Computed values

orthorhombic Ca2VO3 (calcium vanadium oxide) in Immm was studied in PBEsol+U, where its maximum spin magnetic moment on a single atom equals 2.583 Bohr magnetons.
N_O (site 1 of 2) in orthorhombic BrH4ILi2O2 in Pmm2 (1 in 8) was studied in DFT (PBEsol) (remark: doubtful), where its maximum spin magnetic moment on a single atom equals 0.227 Bohr magnetons.
Within DFT (r2SCAN), orthorhombic Hf2TaTiO8 (hafnium tantalum titanium oxide) in C222 is found to have a maximum spin magnetic moment on a single atom of 0.824 Bohr magnetons.
Within hybrid DFT (HSE06), MnFe5Ni4 in P4mm is found to have a maximum spin magnetic moment on a single atom of 3.735 Bohr magnetons.
Within hybrid DFT (HSE06), an isolated sheet of trigonal GeI6Mn2 in P-31m (2 layers) (remark: not the ground state) is found to have a maximum spin magnetic moment on a single atom of 4.539 Bohr magnetons.
tetragonal ZnAg11Nb4S16 (zinc silver niobium sulfide) in I-42m was studied in DFT (r2SCAN), where its maximum spin magnetic moment on a single atom equals 0.286 Bohr magnetons.
Within MVS, Sb_Be in orthorhombic BeN2Si (1 in 8) (remark: doubtful: differences from other cells or methods may come from unequal k-meshes, smearings or other settings) is found to have a maximum spin magnetic moment on a single atom of 0.241 Bohr magnetons.
Within DFT (r2SCAN), orthorhombic EuGeHgSe4 in Ama2 is found to have a maximum spin magnetic moment on a single atom of 6.898 Bohr magnetons.
A (111) slab of Cs2MnBr6 (cesium manganese bromide) (about 12 Å thick (on the ordered crystal's own axes), with Tl for the outermost Cs) was studied in DFT (r2SCAN), where its maximum spin magnetic moment on a single atom equals 3.236 Bohr magnetons.
W_Ag in monoclinic AgCNO in P21/m (1 in 8) was studied in r2SCAN+D3(BJ), where its maximum spin magnetic moment on a single atom equals 2.213 Bohr magnetons.
A (10-10) slab of rhombohedral F6GeK2Mn in R-3 (7.0 Å film) was studied in DFT (PBEsol), where its maximum spin magnetic moment on a single atom equals 4.098 Bohr magnetons.
monoclinic TiMnO4 (titanium manganese oxide) in P21/c was studied in rMS-RPBEl, where its maximum spin magnetic moment on a single atom equals 2.675 Bohr magnetons.